First-principles data

| Crystal | Symmetry | Case | Method | Remark | Magnetic moment [μB per atom] | experimental value |
|---|---|---|---|---|---|---|
| Li2CrO3 | Cc | (010)-oriented surface, 8.4 Å film | LDA | - | 0.33 | - |
| CoPd | R-3m | - | PBEsol | - | 1.12 | CoPd (phase not stated): saturation moment per atom 1.16 μB |
| Fe2NiO3 | - | (001)-oriented film, about 13 Å thick, with Cr for the outermost Fe | PBE | doubtful | 1.47 | - |
| PtCu | - | (11-20)-oriented film, about 10 Å thick ({110} on the underlying cubic axes), with Ni for the outermost Cu | AM05 | - | 0.14 | - |
| CrTi3ZrN5 | I4mm | - | HSE06 | - | 0.22 | - |
| CrGaS2Br2 | Pmm2 | - | LDA | - | 0.50 | - |
| MgHfRe2Fe2 | Pm | - | PBEsol | - | 0.29 | - |
| Ti3CrN4 | P4/mmm | - | HSE06 | - | 0.33 | - |
| Mn3Ge | Pm-3m | (111)-oriented surface, 10.4 Å film | revPBE | - | 1.39 | - |
| hcp Tb | - | - | PBE | not the ground state | 5.98 | saturation moment per atom 9.34 μB (magnetization) |
| CaCu5-type LaNi5 | P6/mmm | - | PBEsol | - | 0.21 | - |
| PtFe3 | - | (111) film, about 8 Å thick, with Ni for the outermost Pt | r²SCAN | - | 2.34 | - |